DFT results

| Crystal | Space group | Case | Functional | Remark | Lowest zone-center optical phonon frequency (negative if imaginary) [1/cm] |
|---|---|---|---|---|---|
| Nb3CrC4 | Pm-3m | +1% biaxial strain in the (001) plane | PBEsol | - | 166.4 |
| ReVS3Te | P3m1, #156 | - | HSE06+D3(BJ) | doubtful: a missing or small moment may come from starting with too little spin, or none | 50.58 |
| tetragonal ZnLa$_2$ | P4/mmm, tetragonal | - | HSE06 | - | 51.41 |
| tetragonal YScAu | I4mm, tetragonal | - | PBEsol | - | 88.30 |